Simulation summary

We ran DD-RSH-CAM on the Ni_Ga defect in β-Ga2O3 (space group C2/m, #12) (4i Wyckoff site, 6 O neighbours, mean distance 2.00 Å) and found that its minimum Ni–O interatomic distance in charge state +1 is 1.90 Å, its off-center displacement of Ni (charge state +1) is 0.10 Å, its minimum Ni–O interatomic distance in charge state 0 is 1.93 Å, its off-center displacement of Ni (charge state 0) is 0.02 Å, its minimum Ni–O interatomic distance in charge state -1 is 2.02 Å and its off-center displacement of Ni (charge state -1) is 0.04 Å.
When the Ni_i defect in baddeleyite (ZrO2) is calculated with HSE, the minimum Ni–O interatomic distance in charge state +3 is 1.78 Å, the minimum Ni–O interatomic distance in charge state +2 is 1.84 Å, the minimum Ni–O interatomic distance in charge state +1 is 1.97 Å and the minimum Ni–O interatomic distance in charge state 0 is 1.87 Å.
We ran r²SCAN on the Ni_i defect in wurtzite BeO and found that its minimum Ni–O interatomic distance in charge state +3 is 1.82 Å, its minimum Ni–O interatomic distance in charge state +2 is 1.85 Å, its minimum Ni–O interatomic distance in charge state +1 is 1.86 Å, its minimum Ni–O interatomic distance in charge state 0 is 1.76 Å, its minimum Ni–O interatomic distance in charge state -1 is 1.77 Å and its minimum Ni–O interatomic distance in charge state -2 is 1.79 Å.
We ran r²SCAN on the Ni_i defect in tetragonal perovskite BaTiO3 (remark: the perfect host is probably unstable at 0 K) and found that its minimum Ni–O interatomic distance in charge state +4 is 1.79 Å, its minimum Ni–O interatomic distance in charge state +3 is 1.77 Å, its minimum Ni–O interatomic distance in charge state +2 is 1.87 Å and its minimum Ni–O interatomic distance in charge state +1 is 1.98 Å.